CHCNC on the Al/Ir-terminated (110) surface of IrAl | rev-vdW-DF2 | nearest surface Ir distance from adsorbate C: 1.90 Å | nearest surface Al distance from adsorbate C: 2.18 Å | r_max(C–N), adsorbate-internal bonds: 1.48 Å | intramolecular C–C bond length of the adsorbed species: 1.38 Å | C-H bond length of the adsorbed species: 1.10 Å
a 6-atom Al cluster on bare GaAs(110), lowest form found, unreacted with the surface | rev-vdW-DF2 (remark: the same calculation in r2SCAN+rVV10 missed its lab check; the program warned about an electronic state; the flat form isn't level) | E_(N−1) + E1 − EN (adsorbed clusters and isolated adatom): 0.94 eV
gaseous SnMe2(NMe2)⁺, singlet, cation of: (dimethylamido)dimethyltin | ωB97X-D3(BJ) | Hirshfeld charge on Sn: 0.80 e | Hirshfeld partial charge on each Me ligand: 0.06 e | dimethylamido ligand charge (Hirshfeld): 0.09 e
Al (space group Fm-3m, cubic), interstitial hydrogen paired with off-centre substitutional sulfur on the aluminum site, 108 atoms in the defect-free supercell | PBEsol on rescaled r²SCAN geometries (remark: not checked against measurements; takes r2SCAN's k-mesh correction, which is too large for this functional; may include binding to the vacancy beside S) | E_bind for the most energetically favourable geometry found (positive if bound): 0.292 eV
dissociation of Ga(O)H⁻ into GaO⁻ and H in the gas phase | ωB97M-V//ωB97X-D3(BJ) (remark: not checked against measurements) | energy change on dissociation at 0 K: 1.16 eV
ZnTe (space group F-43m, cubic), (110) antiphase domain boundary with a lateral shift, with an in-plane translation away from the ideal structure | LDA on r²SCAN geometries (remark: not checked against measurements) | fault energy per unit area: 417 mJ/m²
a-In2O3, O atom (bonded to 3 In; 2.84 Å from the defect) at interstitial H (charge +1; as a hydroxyl; nearest metals In at 2.6 Å, In at 2.6 Å, In at 2.8 Å, In at 2.8 Å and In at 3.5 Å) | HSE06 on r²SCAN geometries (remark: such values missed their lab check; a learned potential made the glass) | ¹⁷O QCC (C_Q): 4.31 MHz
gaseous nPrNH2, name: propylamine | ωB97X-D3(BJ) | ZPE: 3.320 eV